Calculated properties

[PBEsol+U] AmCO₅Rb (space group #194) (remark: doubtful): D(E) averaged from about 0.4 eV below to about 0.4 eV above EF = 0.034 states/eV per atom, spin polarisation of the electronic states near the Fermi level = 100 %
[PET-OMat-S (machine-learned potential)] Hg4S2SeTe (space group Amm2): heat of formation = -0.13 eV/atom
[DFT-r2SCAN] InGaAs2 (space group I-42d), (110) surface, 8.3 Å film: specific surface energy = 0.63 J m⁻²
[DFT (LDA)] AgBa (010) surface (space group #62), thickness t = 9.7 Å: D(E) averaged from about 0.2 eV below to about 0.2 eV above EF = 0.741 states/eV per atom